Task: estimate the r²SCAN result for the complex formed by a H interstitial defect and Si incorporated on the Hf sublattice in ferroelectric orthorhombic HfO2 (in its lowest form at each charge) (remark: not checked against measurements).
Answer: lowest eigenvalue of the elastic dipole tensor in charge state -1, with the Fermi level at the VBM (positive for lattice expansion) 8.7 eV, elastic dipole P_mid (intermediate eigenvalue, positive for outward expansion of the crystal), charge -1, EF = VBM 9.5 eV and highest principal component of the elastic dipole tensor, P_max (charge state -1, Fermi level at the valence band maximum, positive for expansion of the host) 13.5 eV

Task: estimate the HSE result for an O interstitial defect in 4H-SiC (in the lowest form on its migration path) (remark: unreliable, as a carrier is only weakly bound; not checked against measurements).
Answer: lowest eigenvalue of the elastic dipole tensor in charge state -2, with the Fermi level at the VBM (positive for lattice expansion) 11.0 eV, elastic dipole P_mid (intermediate eigenvalue, positive for outward expansion of the crystal), charge -2, EF = VBM 11.0 eV and highest principal component of the elastic dipole tensor, P_max (charge state -2, Fermi level at the valence band maximum, positive for expansion of the host) 21.9 eV